Relaxed structures from a DFT study of these cases:
- the reaction In(OH)* + F* + H2O(g) → In(OH)2* + HF(g) at a top In atom (originally bonded to 6 F) on InF3(01-12)
- the reaction In(OH)2* + F* → In vacancy + InF(OH)2(g) at a top In atom (originally bonded to 6 F) on InF3(01-12)
- the reaction In* + 3 F* → In vacancy + InF3(g) at a top In atom (originally bonded to 6 F) on InF3(01-12)
- the reaction In* + 3 F* + 2 H2O(g) → In vacancy + InF(OH)2(g) + 2 HF(g) at a top In atom (originally bonded to 6 F) on InF3(01-12)
- the vacancy left by removing a top In atom (originally bonded to 6 F) and 3 F on InF3(01-12)
- the etch reaction InF3(s) + 2 H2O(g) → InF(OH)2(g) + 2 HF(g) of bulk InF3 (R-3c)
- a top In atom (originally bonded to 6 F) carrying 1 OH (the surface has 1 F fewer) on InF3(01-12)
- a top In atom (originally bonded to 6 F) carrying 2 OH (the surface has 2 F fewer) on InF3(01-12)

They can include metastable forms and reference structures, such as a clean host or a free molecule. Learned potentials proposed many of the starting structures, and made any amorphous part.

A slab (F70H2In24O2), relaxed in r2SCAN+rVV10 with the first 24 atoms held:
98
Lattice="11.4597 0 0 5.7299 10.2496 0 0 0 30" pbc="T T F"
F 4.925 1.24 6.003
F 10.655 1.24 6.003
F 7.801 6.435 6
F 13.531 6.436 6
F 10.554 8.828 6.565
F 16.284 8.828 6.565
F 7.689 9.105 6.56
F 13.419 9.105 6.56
F 5.389 3.709 6.727
F 11.118 3.709 6.727
F 2.524 3.971 6.723
F 8.254 3.971 6.723
In 0.406 0.037 7.272
In 6.136 0.037 7.272
F 1.966 1.437 7.312
F 7.696 1.437 7.312
In 3.796 2.465 7.317
In 9.526 2.465 7.317
In 6.662 5.218 7.319
In 12.392 5.218 7.319
F 4.825 6.239 7.313
F 10.555 6.239 7.314
In 9 7.645 7.278
In 14.73 7.645 7.277
F 4.748 1.011 8.485
F 10.441 0.982 8.475
F 7.564 6.712 8.467
F 13.298 6.706 8.469
F 9.636 8.366 9.123
F 15.343 8.366 9.131
F 6.768 9.603 9.132
F 12.501 9.572 9.122
F 3.719 3.349 9.198
F 9.444 3.336 9.204
F 6.614 4.291 9.181
F 12.339 4.3 9.188
F 5.821 6.742 10.505
F 11.562 6.751 10.522
F 3.025 0.874 10.551
F 8.742 0.857 10.634
F 8.793 5.889 10.621
F 14.515 5.9 10.645
F 5.967 1.752 10.719
F 11.667 1.773 10.688
In 4.1 2.552 11.094
In 9.81 2.563 11.112
In 6.934 5.099 11.083
In 12.667 5.096 11.093
In 9.78 7.643 11.088
In 15.52 7.651 11.096
In 6.957 10.247 11.119
In 12.67 10.217 11.101
F 7.911 8.434 11.458
F 13.659 8.451 11.524
F 5.092 4.289 11.59
F 10.842 4.28 11.63
F 10.864 9.339 11.573
F 16.607 9.34 11.563
F 2.295 3.413 11.677
F 8.033 3.449 11.679
H 1.382 1.733 13.044
F 7.229 5.866 13.007
F 12.957 5.86 13.02
F 4.408 6.914 13.017
F 10.143 6.851 12.989
F 7.105 0.625 13.074
O 1.399 0.763 13.064
F 4.221 1.853 13.071
F 9.962 1.905 13.102
F 6.327 3.412 13.743
F 9.126 9.196 13.689
F 12.127 3.396 13.796
F 14.959 9.304 13.754
F 11.943 8.726 14.811
In 4.854 2.536 14.936
F 3.326 3.979 14.91
F 9.089 4.045 14.932
In 7.198 4.931 14.864
In 12.951 5.004 14.905
In 4.385 7.789 14.912
In 10.079 7.757 14.856
In 7.702 10.193 14.904
In 13.458 10.169 14.925
In 10.58 2.575 14.975
O 6.317 8.624 15.134
F 5.571 6.129 15.443
F 14.218 6.537 15.445
F 8.361 6.578 15.415
H 6.852 7.863 15.411
F 11.313 6.223 15.462
F 6.123 1.036 15.635
F 8.966 1.443 15.643
F 11.834 1.101 15.691
F 3.271 1.404 15.652
F 6.098 3.709 16.208
F 11.795 3.808 16.221
F 9.028 8.993 16.179
F 14.639 8.983 16.215

A slab (F70H2In24O2), relaxed in r2SCAN+rVV10 with the first 24 atoms held:
98
Lattice="11.4597 0 0 5.7299 10.2496 0 0 0 30" pbc="T T F"
F 4.925 1.24 6.003
F 10.655 1.24 6.003
F 7.801 6.435 6
F 13.531 6.436 6
F 10.554 8.828 6.565
F 16.284 8.828 6.565
F 7.689 9.105 6.56
F 13.419 9.105 6.56
F 5.389 3.709 6.727
F 11.118 3.709 6.727
F 2.524 3.971 6.723
F 8.254 3.971 6.723
In 0.406 0.037 7.272
In 6.136 0.037 7.272
F 1.966 1.437 7.312
F 7.696 1.437 7.312
In 3.796 2.465 7.317
In 9.526 2.465 7.317
In 6.662 5.218 7.319
In 12.392 5.218 7.319
F 4.825 6.239 7.313
F 10.555 6.239 7.314
In 9 7.645 7.278
In 14.73 7.645 7.277
F 4.733 0.994 8.482
F 10.462 0.998 8.484
F 7.56 6.715 8.464
F 13.289 6.718 8.462
F 9.626 8.376 9.124
F 15.348 8.369 9.13
F 6.774 9.584 9.121
F 12.496 9.581 9.128
F 3.716 3.324 9.21
F 9.438 3.338 9.198
F 6.609 4.294 9.181
F 12.349 4.312 9.19
F 5.829 6.758 10.513
F 11.571 6.777 10.516
F 3.011 0.867 10.62
F 8.728 0.875 10.613
F 8.779 5.911 10.617
F 14.513 5.916 10.631
F 5.939 1.755 10.737
F 11.682 1.763 10.721
In 4.079 2.566 11.13
In 9.815 2.567 11.104
In 6.931 5.1 11.082
In 12.662 5.115 11.103
In 9.785 7.65 11.084
In 15.519 7.654 11.099
In 6.943 10.235 11.1
In 12.664 10.231 11.106
F 7.924 8.454 11.486
F 13.67 8.475 11.533
F 5.089 4.303 11.598
F 10.809 4.317 11.56
F 10.866 9.341 11.59
F 16.596 9.36 11.556
F 2.3 3.458 11.684
F 8.034 3.451 11.677
F 7.227 5.855 13.009
F 12.986 5.926 13.007
F 4.452 6.934 13.018
F 10.159 6.852 12.984
F 1.365 0.614 13.085
F 7.116 0.623 13.085
F 4.187 1.828 13.094
F 9.963 1.881 13.075
F 12.034 3.538 13.726
F 9.14 9.194 13.743
F 6.304 3.394 13.751
F 15.003 9.309 13.758
F 11.971 8.732 14.817
In 10.607 2.602 14.919
F 3.303 3.929 14.895
F 9.089 4.047 14.914
In 7.198 4.916 14.86
In 12.977 5.013 14.877
In 10.119 7.727 14.86
In 4.43 7.799 14.918
In 13.503 10.17 14.927
In 4.854 2.505 14.959
In 7.748 10.202 14.953
O 6.372 8.631 15.182
F 14.264 6.531 15.427
F 8.371 6.574 15.393
H 6.909 7.856 15.417
F 5.595 6.135 15.452
F 11.348 6.212 15.49
F 11.85 1.105 15.601
F 9.022 1.446 15.626
F 6.201 1.037 15.69
O 3.403 1.273 15.848
F 6.104 3.71 16.214
F 11.852 3.777 16.197
F 14.681 8.982 16.221
F 9.15 8.924 16.263
H 3.87 0.652 16.426

A slab (F70H2In24O2), relaxed in r2SCAN+rVV10 with the first 24 atoms held:
98
Lattice="11.4597 0 0 5.7299 10.2496 0 0 0 30" pbc="T T F"
F 4.925 1.24 6.003
F 10.655 1.24 6.003
F 7.801 6.435 6
F 13.531 6.436 6
F 10.554 8.828 6.565
F 16.284 8.828 6.565
F 7.689 9.105 6.56
F 13.419 9.105 6.56
F 5.389 3.709 6.727
F 11.118 3.709 6.727
F 2.524 3.971 6.723
F 8.254 3.971 6.723
In 0.406 0.037 7.272
In 6.136 0.037 7.272
F 1.966 1.437 7.312
F 7.696 1.437 7.312
In 3.796 2.465 7.317
In 9.526 2.465 7.317
In 6.662 5.218 7.319
In 12.392 5.218 7.319
F 4.825 6.239 7.313
F 10.555 6.239 7.314
In 9 7.645 7.278
In 14.73 7.645 7.277
F 4.729 0.992 8.483
F 10.462 0.998 8.484
F 7.556 6.719 8.463
F 13.285 6.722 8.461
F 9.626 8.379 9.122
F 15.354 8.366 9.127
F 6.78 9.599 9.129
F 12.499 9.576 9.122
F 3.714 3.322 9.211
F 9.447 3.341 9.196
F 6.612 4.297 9.182
F 12.353 4.31 9.189
F 5.839 6.758 10.522
F 11.573 6.773 10.522
F 8.735 0.877 10.603
F 8.788 5.914 10.608
F 14.519 5.905 10.614
F 3.013 0.865 10.655
F 5.945 1.757 10.727
F 11.696 1.765 10.721
In 4.087 2.569 11.129
In 9.827 2.563 11.1
In 6.944 5.101 11.084
In 12.668 5.113 11.101
In 15.518 7.645 11.093
In 9.789 7.655 11.081
In 6.94 10.232 11.12
In 12.672 10.231 11.097
F 7.929 8.455 11.503
F 13.668 8.468 11.516
F 16.588 9.354 11.55
F 5.101 4.302 11.601
F 10.817 4.314 11.562
F 10.871 9.346 11.582
F 8.048 3.45 11.671
F 2.31 3.461 11.694
F 7.267 5.855 13.006
F 13.002 5.935 13.001
F 4.427 6.904 13.007
F 10.141 6.887 12.994
F 1.297 0.585 13.121
F 7.133 0.626 13.069
F 4.216 1.846 13.097
F 9.988 1.86 13.067
F 6.353 3.402 13.736
F 12.028 3.56 13.738
F 14.99 9.284 13.747
F 9.159 9.268 13.753
F 11.972 8.726 14.807
In 4.887 2.537 14.942
In 10.65 2.538 14.919
F 3.328 3.952 14.92
F 9.143 4.011 14.929
In 7.256 4.906 14.855
In 12.975 5.034 14.873
In 4.414 7.768 14.907
In 10.106 7.767 14.869
In 13.494 10.162 14.915
In 7.727 10.175 14.99
O 6.335 8.601 15.159
F 5.609 6.098 15.408
F 8.397 6.565 15.408
H 6.866 7.83 15.413
F 11.334 6.232 15.472
F 14.259 6.528 15.46
F 6.173 1.04 15.633
F 9.024 1.419 15.608
F 3.36 1.373 15.717
O 12.012 1.211 15.828
F 6.147 3.7 16.209
F 11.912 3.812 16.233
F 9.056 8.952 16.235
F 14.671 8.973 16.208
H 12.465 1.815 16.433
